{"formula": "iron tantalum oxide FeTa2O6", "sg": "C2/m", "xc": "PBEsol", "formation energy [eV/atom]": -2.40}
{"formula": "CaFAt", "sg": "P4/nmm", "xc": "vdW-DF2", "remark": "doubtful: it includes the strain energy of another functional's geometry", "formation energy [eV/atom]": -2.96}
{"formula": "silver copper indium selenide Ag2CuInSe4", "sg": "I-42m", "xc": "r²SCAN", "formation energy [eV/atom]": -0.25}
{"formula": "Fe-Co-Pd-Ni compound Fe6Co4PdNi", "sg": "P4mm", "xc": "HSE06", "remark": "doubtful: the cell isn't fully relaxed", "formation energy [eV/atom]": -0.36}
{"formula": "ordered ZrPdCuGa0.5Al0.25In0.25", "sg": "I-42m", "xc": "BEEF-vdW", "remark": "doubtful: it includes the strain energy of another functional's geometry", "formation energy [eV/atom]": -0.50}
{"formula": "Al2SiO5", "sg": "Cmcm", "xc": "r²SCAN", "formation energy [eV/atom]": -3.10, "expt.": "Al2SiO5 (phase not stated): formation enthalpy = -2590.3 kJ/mol (298 K)"}
{"formula": "Mo4BSi", "sg": "P4/mcc", "xc": "r2SCAN+SOC", "formation energy [eV/atom]": -0.30}
{"formula": "SrLaAgS2Te", "sg": "Cmcm", "xc": "r²SCAN", "formation energy [eV/atom]": -1.74}